DFT results

According to PET-OMat-S (machine-learned potential), Ti2Au [I4/mmm] has an incompressibility of 128 GPa.

According to hybrid DFT (HSE06), TiGaN2 [P4/mmm] (remark: doubtful: it includes the strain energy of another functional's geometry) has a ΔE_mix vs. Fm-3m GaN and Fm-3m TiN of 170.0 meV atom⁻¹.

At the SCAN+rVV10 level, TaNiSi4 [R-3m] shows a DOS near E_F (about ±0.2 eV) of 0.408 states/eV per atom.

At the PET-OMat-S (machine-learned potential) level, MnRh [Pmma] shows a highest Gamma-point phonon wavenumber of the calculated cell of 291.7 cm-1.

According to hybrid DFT (HSE06), D022 VPt3 [I4/mmm] (+1.5% uniaxial strain along [110]) has a wavenumber of the lowest-lying optical phonon at the Brillouin zone centre (negative if imaginary) of 87.60 cm-1.

According to DFT (r2SCAN), SrAg2Se2 [P-3m1] (using the SrAg2S2 cell parameters) has an average nearest-neighbor distance of 2.730 angstrom and a ⟨d⟩ from the Se site to its 7 NNs of 2.805 angstrom.

According to HSE06+D3(BJ), YZnPS [R-3m] has an incompressibility of 54 GPa.

According to hybrid DFT (HSE06), TiGeSi [F222] has a calculated bandgap of 0.00 eV.

According to DFT (r2SCAN), Pb4CdS3Se2 [I4mm] has an effective mass of electrons of 0.21 mₑ.

According to DFT (r2SCAN), BaCdSn [Cmcm] has a length of lattice vector a of 4.952 angstrom, a lattice parameter b of 8.571 angstrom, a lattice parameter c of 9.737 angstrom, a D_calc of 5.921 g/cm3, an average nearest-neighbor distance of 3.156 angstrom and a mean separation ⟨d⟩ between cadmium and its 3 closest neighbors of 2.858 angstrom.

At the DFT (PBEsol) level, Mo4B2SnGe [P-6m2] shows a volume per atom of 14.0 Å^3/atom.

According to DFT-LDA, ZrNiCuAl [F-43m] has a DOS near E_F (about ±0.2 eV) of 0.453 states/eV per atom and a mean magnitude of the group velocity on the Fermi surface of 3.804 10⁵ m/s.

At the PET-OMAD-S (machine-learned potential) level, WO3 [P4/nmm] (-2.4% biaxial strain in the (100) plane) shows a highest Gamma-point phonon wavenumber of the calculated cell of 1041 cm-1, an E(ε) − E(0) of 13.11 meV atom⁻¹ and an average in-plane stress (σ_xx + σ_yy)/2 (tensile > 0) of -6.613 GPa.

According to DFT (PBEsol), RhAl3 [Cmcm] (remark: without LO-TO splitting) has a top zone-centre optical mode of 411 cm-1.

At the DFT (r2SCAN) level, TaNiCuAl [F-43m] shows a calculated bandgap of 0.00 eV.

According to PBEsol+D3, Bi4O4TeS [Cmmm] (remark: doubtful: the gap is so narrow that the bands may be inverted) has a harmonic mean of the directional hole effective masses of 0.463 mₑ.

At the DFT (r2SCAN) level, Cu2Al3 [P-3m1] ([11-20] axis strained by +2%, remaining dimensions unchanged) shows a DOS near E_F (about ±0.2 eV) of 0.223 states/eV per atom, an E(ε) − E(0) of 3.810 meV atom⁻¹ and a σ_uniaxial (tensile > 0) of 3.991 GPa.

At the DFT (PBEsol) level, Sr5Te4Se [C2/m] shows a formation energy per atom of -1.80 eV/atom.

At the hybrid DFT (HSE06) level, TaMoW8 [P-1] (remark: without LO-TO splitting) shows a top zone-centre optical mode of 262 cm-1.

According to evGW0@PBEsol, GaAlN2 [Pmmn] has a calculated bandgap of 3.65 eV.

At the MS1 level, WNbC [P-3m1] shows a volume per atom of 13.1 Å^3/atom.

According to PET-OMat-S (machine-learned potential), ZrRuGa [P-62m] has an elastic modulus C44 of 100.0 GPa, a ν_H of 0.322, a polycrystalline longitudinal sound velocity of 5.363 km s⁻¹, a polycrystalline transverse sound velocity of 2.748 km s⁻¹ and an elastic-constant Debye temperature T_D of 358.2 K.

At the DFT (PBEsol) level, Sc2Ti3Ir [R-3m] shows a DOS near E_F (about ±0.2 eV) of 1.822 states/eV per atom, an electron spin polarization in an energy window around E_F of 5.55 %, a G_VRH of 33.35 GPa, a Young's modulus E in the Hill approximation of 91.32 GPa, an elastic modulus C11 of 153.2 GPa and an elastic modulus C12 of 93.73 GPa.

At the hybrid DFT (HSE06) level, Sc2InSb [R-3m] shows a wavenumber of the lowest-lying optical phonon at the Brillouin zone centre (negative if imaginary) of 92.96 cm-1.